Calculated properties

| compound | functional | remark | Cahill-Pohl minimum thermal conductivity at 300 K [W/(m K)] | Cahill-Pohl minimum thermal conductivity at high temperature [W/(m K)] | longitudinal speed of sound [km/s] | transverse speed of sound [km/s] |
|---|---|---|---|---|---|---|
| glassy Si72H28 (2.260 g/cc) | r2SCAN+rVV10 | a learned potential made the glass | 1.2 | 1.4 | 7.33 | 4.09 |
| an amorphous solid of 6.6% La2O3, 3.5% Nb2O5, 19.4% B2O3, 8.1% SiO2, 62.4% MgO by moles | r2SCAN+rVV10 | a learned potential made the glass | 1.2 | 1.4 | 6.15 | 3.17 |
| glassy Ge32Se68 | r2SCAN+rVV10 | a learned potential made the glass; its conductivities tend to be high | 0.26 | 0.26 | 2.18 | 1.22 |
| amorphous Sn60Al40 oxide | r2SCAN+rVV10 | a learned potential made the glass | 1.2 | 1.4 | 6.21 | 3.35 |
| glassy 64.8HfO2-11.7La2O3-23.5SiO2 (mol%) | r2SCAN+rVV10 | a learned potential made the glass | 0.89 | 0.98 | 4.74 | 2.52 |
| glassy 84.4SnO2-15.6Al2O3 (mol%) | r2SCAN+rVV10 | a learned potential made the glass | 1.1 | 1.2 | 5.66 | 2.99 |
| glassy Hf0.9Al0.1O1.567N0.255 | r2SCAN+rVV10 | a learned potential made the glass | 0.90 | 1.0 | 4.64 | 2.47 |
| amorphous Hf88Al12 oxynitride with 50% N | r2SCAN+rVV10 | a learned potential made the glass | 0.94 | 1.1 | 5.03 | 2.62 |